crystal, space group, case, functional, remark, result
alpha-N4Si3, -, "iridium replacing silicon (IrSi), 6c Wyckoff site, 4 N neighbors, mean distance 1.74 Å", r2SCAN meta-GGA, this charge state isn't settled, QTAIM charge of the Ir atom with the defect in the -1 charge state 1.00 e
Ir(111) slab with an adatom, -, "added Ir atom (originally bonded to 3 Ir) carrying 2 Cl and 1 CO, surface area of 1.59 nm² per cell", r2SCAN+rVV10, a state may be metastable, atoms-in-molecules (AIM) Bader charge of Ir 0.52 e; total ligand charge by Bader partitioning -1.01 e; Δz of the Ir atom (positive outward) 0.15 Å; shortest iridium–surface bond length 2.54 Å; number of surface atoms still bonded to the Ir atom 3
AsGa, -, iridium replacing gallium (IrGa), r2SCAN meta-GGA, -, QTAIM charge of the Ir atom with the defect in the +2 charge state -0.20 e; QTAIM charge of the Ir atom with the defect in the +1 charge state -0.23 e; QTAIM charge of the Ir atom with the defect in the 0 charge state -0.29 e; QTAIM charge of the Ir atom with the defect in the -1 charge state -0.36 e
substitutional Ir on the Mo site in freestanding 2H-MoSe2 monolayer, -, -, HSE06 hybrid DFT, "such sites, shapes and spins missed their lab check", Bader charge on Ir (q = -2) 0.02 e
h-BN, P63/mmc, iridium replacing boron (IrB), r2SCAN+rVV10, -, QTAIM charge of the Ir atom with the defect in the +2 charge state 1.37 e; QTAIM charge of the Ir atom with the defect in the +1 charge state 1.21 e; QTAIM charge of the Ir atom with the defect in the 0 charge state 0.97 e; QTAIM charge of the Ir atom with the defect in the -1 charge state 0.70 e; QTAIM charge of the Ir atom with the defect in the -3 charge state 0.22 e
ferroelectric orthorhombic O2Zr, -, iridium replacing zirconium (IrZr), r2SCAN meta-GGA, -, QTAIM charge of the Ir atom with the defect in the +3 charge state 2.35 e; QTAIM charge of the Ir atom with the defect in the +2 charge state 2.26 e; QTAIM charge of the Ir atom with the defect in the +1 charge state 2.05 e; QTAIM charge of the Ir atom with the defect in the 0 charge state 1.80 e; QTAIM charge of the Ir atom with the defect in the -1 charge state 1.44 e; QTAIM charge of the Ir atom with the defect in the -3 charge state 0.62 e